formula & system & method & remark & ⁷¹Ga NMR quadrupolar coupling parameter C_Q [MHz] \\
\hline
amorphous Ga-Zn oxide (Ga:Zn = 2:1) & Ga atom (bonded to 4 O; 2.39 Å from the defect) at an O vacancy (charge +2; the missing O was bonded to 3 Ga; nearest metals Ga at 2.4 Å, Ga at 2.5 Å, Ga at 2.6 Å, Ga at 2.8 Å and Zn at 3.0 Å) & HSE06 on r2SCAN geometries & such values missed their lab check; a learned potential made the glass; includes a lasting rearrangement of the glass & -19.3 \\